Simulation summary

According to r²SCAN+rVV10, monoclinic Bi4Zn2Ba3 (C2/m, monoclinic) has a ρλ figure of merit along the worst transport axis of 78.6 ×10⁻¹⁶ Ω m².

According to r²SCAN+U, orthorhombic Fe2YBaO5 (Pmma, orthorhombic) has an oxygen 2p occupation number per atom of 5.1 and a band center ε_2p − E_VBM of occupied O states of -3.69 eV.